First-principles data

Formula  Space group  Theory  Imaginary part of the interband dielectric function at 3 eV  Imaginary part of the interband dielectric function at 5 eV
cubic BaSr$_3$Cu  Pm$\bar{3}$m  r²SCAN  4.3  1.4